Bi3O5 (space group C2/m, No. 12) by DFT (r2SCAN) → formation energy -1.2 eV per atom
AgZn2InS4 (space group I-42m, No. 121) by strained cells' stresses (r2SCAN) → longitudinal modulus, as AMSET was given it 100 GPa
Fe2P3O10 (space group P21/m, No. 11) by r2SCAN+U → lowest optical vibration 29 cm⁻¹
YNi3ZnAl (space group P-62m, No. 189) by r2SCAN, from the optical spectrum → plasma energy of the free electrons 4.13 eV
Sr5Ta2O10 (space group P21, No. 4), (021)-oriented surface by DFT (r2SCAN) (remark: may be polar) → surface energy 0.9 J/m²
BaPtO3 (space group Pm-3m, No. 221) by DFT (r2SCAN) → contrast of the reflectance between polarisations at 555 nm 0 points
LaTiSbO6 (space group P312, No. 149), (2-1-12)-oriented surface by DFT (r2SCAN) → surface energy 1.0 J/m²
AgBi3O6 (space group P2/m, No. 10) by r2SCANh (remark: without LO-TO splitting) → highest zone-center phonon frequency 592 cm⁻¹